Simulation summary

crystal; symmetry; case; functional; remark; surface energy [J/m2]
Bi1 K2 Na1; P6₃/mmc, No. 194; (101̄0) surface, 14.8 Å film; PET-OMAD-S (machine-learned potential); -; 0.44
Ag2 Ga1 Sc4 Zn1; R3̄m, No. 166; (112̄0) surface, 4.7 Å film; r2SCAN+SOC; doubtful: it includes the strain energy of another functional's geometry; 1.33
Ba3 N2 O1 Zn1; P4/mmm, No. 123; (110) surface, 14.4 Å film; r2SCAN; -; 0.41
ordered Sr₀.₅Ca₀.₅Ag; P4/mmm, No. 123; (110) surface, 5.3 Å film; LDA; doubtful: it includes the strain energy of another functional's geometry; 0.77
Mg1 O3 V1; Cmcm, No. 63; (110) surface, 14.0 Å film; r2SCAN; -; 1.29
ZnP2; Pna21; (010) surface, 7.6 Å film; PET-MAD-S 1.6 (machine-learned potential); -; 1.21
Ga1 Hf1 Pd1 Ru1; I4̄m2, No. 119; (100) surface, 4.2 Å film; HSE06; doubtful: it includes the strain energy of another functional's geometry; 1.84
Ir1 Mg1 Ru1 Sn1; F4̄3m, No. 216; (110) surface, 4.4 Å film; SG4; doubtful: it includes the strain energy of another functional's geometry; 1.80
B1 K3 P2; C2/c, No. 15; (110) surface, 12.3 Å film; HISS; doubtful: it includes the strain energy of another functional's geometry; 0.25
Ni1 Si2 Ti1 V2; R3̄m, No. 166; (112̄0) surface, 5.5 Å film; r2SCAN+rVV10; doubtful: it includes the strain energy of another functional's geometry; 1.82
Ag1 Cs2 Nb1 S4; Fddd, No. 70; (010) surface, 10.6 Å film; r2SCAN; -; 0.24
Au3Al2; Pnma; (100) surface, 6.0 Å film; BLYP; doubtful: it includes the strain energy of another functional's geometry; 0.62
BaPt2In; R-3m; (11-20) surface, 9.3 Å film; SevenNet-0 (machine-learned potential); -; 0.63
Sc4SbBi3; P2/c; (010) surface, 8.3 Å film; HSE06; doubtful: it includes the strain energy of another functional's geometry; 0.95
Cu3 Nb2 O8; P1̄, No. 2; (001) surface, 11.5 Å film; MACE-MPA-0 (machine-learned potential); not the ground state; 0.70
O5 Ti1 V2; Cmcm, No. 63; (001) surface, 9.7 Å film; PET-OMat-S (machine-learned potential); -; 1.11